compound & system & functional & remark & result \\
\hline
one rhodium atom replacing aluminum in the outermost plane of the aluminum-terminated (110) face of gamma-TiAl & indices in the basis of the four-atom cell's lattice vectors & rev-vdW-DF2 & this method missed its lab check on pure metals & energy to replace one aluminum atom with rhodium using the elemental solids as reservoirs -0.45 eV; E_seg (vs. equivalent site 5.5 Å deep, negative when this site is preferred) 0.14 eV \\
H in place of one Rh atom 5.2 Å below the Rh(110) surface & H sits at the side of the vacancy, whose formation is included & rev-vdW-DF2 & this method missed its lab check on pure metals & replacement energy of Rh by H, with ½ H2(g) as the H source and solid Rh as the Rh reservoir 1.63 eV \\
substitutional Nb atom in the top layer of Cu(111) & - & BEEF-vdW on rescaled rev-vdW-DF2 geometries & the same calculation in rev-vdW-DF2 missed its lab check on pure metals & energy to replace one copper atom with niobium using the elemental solids as reservoirs 1.70 eV; E_seg (vs. equivalent site 4.1 Å deep, negative when this site is preferred) 0.45 eV \\
substitutional Rh at a top-layer Ni site of the Ni-terminated δ-Ni2Si(100) surface & crystal axes b, a, c in order of increasing length & r2SCAN+rVV10 on rescaled rev-vdW-DF2 geometries & the same calculation in rev-vdW-DF2 missed its lab check on pure metals; the clean slab may be magnetic; run without spin, though it may be magnetic & Rh_Ni defect formation energy (μ_Rh from solid Rh, μ_Ni from ferromagnetic bulk Ni) -0.22 eV \\
one indium atom incorporated substitutionally on the silicon sublattice of tetragonal MoSi2 at 4.5 Å below the Mo/Si-terminated (110) surface & - & RPBE on rescaled rev-vdW-DF2 geometries & the same calculation in rev-vdW-DF2 missed its lab check on pure metals & E_form(In_Si) with respect to InH3(g) − 3/2 H2(g) and solid Si 0.77 eV \\
Mo substituting for one Ru atom at a depth of 2.1 Å in Al/Ru-terminated RuAl(110) & - & BEEF-vdW on rescaled rev-vdW-DF2 geometries & the same calculation in rev-vdW-DF2 missed its lab check on pure metals & energy to replace one ruthenium atom with molybdenum using the elemental solids as reservoirs 0.34 eV; E_seg (vs. equivalent site 4.2 Å deep, negative when this site is preferred) -0.78 eV \\
Y_Ta substitutional defect in amorphous Ta39Al14N47 & averaged over sites & RPBE on r2SCAN geometries & not checked against measurements; a learned potential made the glass & formation energy of the substitutional atom, bulk Y and Ta references -0.48 eV \\
C in place of one Al atom 5.7 Å below the Al-terminated NiAl(100) surface & C relaxes off the site & RPBE on rescaled rev-vdW-DF2 geometries & the same calculation in rev-vdW-DF2 missed its lab check on pure metals; the clean slab may be magnetic; a host atom moved far off its site; metastable, as a structure with a displaced host atom lies lower & energy cost of replacing one aluminum atom by carbon, relative to gaseous CH4 less 2 H2 and to solid aluminum 5.50 eV \\
Mg substituting for one Ru atom 2.3 Å beneath the stepped Ru(10-15) surface & - & BEEF-vdW on rescaled rev-vdW-DF2 geometries & the same calculation in rev-vdW-DF2 missed its lab check on pure metals & energy to replace one ruthenium atom with magnesium using the elemental solids as reservoirs 0.27 eV; E_seg (vs. equivalent site 3.9 Å deep, negative when this site is preferred) -0.14 eV \\
Zr in place of one Co atom 2.1 Å below the Al/Co-terminated CoAl(110) surface & - & BEEF-vdW on rescaled rev-vdW-DF2 geometries & the same calculation in rev-vdW-DF2 missed its lab check on pure metals & Zr_Co defect formation energy (μ_Zr from solid Zr, μ_Co from ferromagnetic bulk Co) 1.27 eV; E_seg (vs. equivalent site 4.1 Å deep, negative when this site is preferred) -1.47 eV \\
Na_Hf substitutional defect in amorphous Hf41Si11N48 & averaged over sites & r2SCAN & not checked against measurements; a learned potential made the glass & formation energy of the substitutional atom, bulk Na and Hf references 2.02 eV \\
Au on Ta's site in amorphous Ta40W35Si25 & mean over sites & r2SCAN & not checked against measurements; a learned potential made the glass; only 2 sites gave a value & formation energy of the substitutional atom, bulk Au and Ta references 1.34 eV \\
W on Ti's site in amorphous Ru50Ti50 & mean over sites & PBEsol on r2SCAN geometries & not checked against measurements; a learned potential made the glass; only 1 site gave a value & formation energy of the substitutional atom, bulk W and Ti references 1.04 eV \\
Au on W's site in amorphous W39Si23N38 & mean over sites & RPBE on r2SCAN geometries & not checked against measurements; a learned potential made the glass & formation energy of the substitutional atom, bulk Au and W references 0.94 eV \\
Co/Si-terminated CoSi2(110) with one Co atom 1.9 Å below the surface replaced by S & - & rev-vdW-DF2 & this method missed its lab check on pure metals; metastable, as the impurity lies over 1 eV lower away from the site & substitutional defect formation energy E_f (μ_S from gas-phase H2S minus H2, μ_Co from the ferromagnetic elemental solid) 1.74 eV; E_seg (vs. equivalent site 3.8 Å deep, negative when this site is preferred) -0.15 eV \\
H in place of one Rh atom 2.3 Å below the Al/Rh-terminated RhAl(110) surface & H sits at the side of the vacancy, whose formation is included & rev-vdW-DF2 & this method missed its lab check on pure metals & replacement energy of Rh by H, with ½ H2(g) as the H source and solid Rh as the Rh reservoir 2.32 eV; E_seg (vs. equivalent site 4.3 Å deep, negative when this site is preferred) -0.38 eV \\
Zn on Ti's site in amorphous TiSi & mean over sites & r2SCAN & not checked against measurements; a learned potential made the glass & formation energy of the substitutional atom, bulk Zn and Ti references 1.46 eV \\
Li_Zr substitutional defect in amorphous Cu50Zr50 & averaged over sites & r2SCAN & not checked against measurements; a learned potential made the glass; only 1 site gave a value & formation energy of the substitutional atom, bulk Li and Zr references 0.68 eV \\
substitutional Nb atom in the top layer of Al(111) & - & rev-vdW-DF2 & this method missed its lab check on pure metals & energy to replace one aluminum atom with niobium using the elemental solids as reservoirs -0.31 eV; E_seg (vs. equivalent site 4.7 Å deep, negative when this site is preferred) 0.83 eV \\
Nb-doped Pd(111) (one substitutional dopant, site 2.3 Å below the surface) & - & RPBE on rescaled rev-vdW-DF2 geometries & the same calculation in rev-vdW-DF2 missed its lab check on pure metals & energy to replace one palladium atom with niobium using the elemental solids as reservoirs -3.01 eV; E_seg (vs. equivalent site 4.5 Å deep, negative when this site is preferred) -0.26 eV \\
Si/Ti-terminated TiSi(210) with one Si atom 3.4 Å below the surface replaced by Hf & setting with a > c > b & r2SCAN+rVV10 on rescaled rev-vdW-DF2 geometries & the same calculation in rev-vdW-DF2 missed its lab check on pure metals & energy to replace one silicon atom with hafnium using the elemental solids as reservoirs 3.95 eV; E_seg (vs. equivalent site 5.0 Å deep, negative when this site is preferred) 0.25 eV \\
K_Ta substitutional defect in amorphous TaB2 & averaged over sites & PBEsol on r2SCAN geometries & not checked against measurements; a learned potential made the glass & formation energy of the substitutional atom, bulk K and Ta references 5.48 eV \\
Ti on Ni's site in amorphous Ni50Ta50 & mean over sites & PBEsol on r2SCAN geometries & not checked against measurements; a learned potential made the glass; only 2 sites gave a value & formation energy of the substitutional atom, bulk Ti and Ni references 0.54 eV \\
Rh substituting for one Ir atom at a depth of 4.4 Å in Al/Ir-terminated IrAl(110) & - & r2SCAN+rVV10 on rescaled rev-vdW-DF2 geometries & the same calculation in rev-vdW-DF2 missed its lab check on pure metals & energy to replace one iridium atom with rhodium using the elemental solids as reservoirs -0.19 eV \\